Calculated properties

crystal & symmetry & case & method & remark & result \\
\hline
SrMg$_{3}$Cd$_{2}$ & No. 191 & - & r²SCAN, from the optical spectrum & - & ω$_{p}$,intra 5.16 eV \\
VCr & Fd-3m & - & OFR2 & - & magnetization M 0.00 Bohr magnetons per atom \\
half-Heusler ZrNiSn & No. 216 & - & DFT-r2SCAN & - & K$_{0}$ 132 GPa \\
CuScO$_{2}$ & No. 33 & - & DFT-r2SCAN & - & modulus of rigidity (G) 25 GPa; Young's modulus (Y) 68 GPa \\
ZnCo$_{3}$S$_{4}$ & No. 121 & temperature: 300 & DFT-HSE06 & without scattering by spins & largest eigenvalue of the κ$_{l}$ tensor at room temperature (HSE06 + BTE) 48.75 W/(m K); mean phonon thermal conductivity κ$_{ph}$ at room temperature for isotopically pure material (Boltzmann transport, HSE06) 50.85 W/(m K); HSE06 lattice thermal conductivity in the a direction at room temperature from the phonon BTE 48.75 W/(m K); lattice thermal conductivity κ$_{b}$ at room temperature from HSE06 BTE calculations 48.75 W/(m K); c-axis lattice thermal conductivity at room temperature from the Boltzmann transport equation with HSE06 47.15 W/(m K) \\
YCu3Te3 & R-3 & - & DFT-r2SCAN & - & K$_{0}$ 52 GPa \\
ordered ScSbSe$_{0.25}$S$_{2.75}$(100) surface & No. 1 & - & DFT-r2SCAN & - & surface energy per unit area 0.43 J/m^2 \\
CuO & P42/mmc & temperature: 300 & r²SCAN+U & - & 4-phonon to total scattering rate ratio τ$_{4ph}$⁻¹/τ$_{tot}$⁻¹ for heat-carrying modes (phonon BTE, r2SCAN+U, 300 K) 9.5 %; thermal-conductivity-weighted median phonon mean free path Λ$_{50}$ at room temperature (Boltzmann transport, r2SCAN with Hubbard U) 79.5 nm; increase in κ$_{L}$ for isotopically pure versus natural material at room temperature in r2SCAN+U 3.9 % \\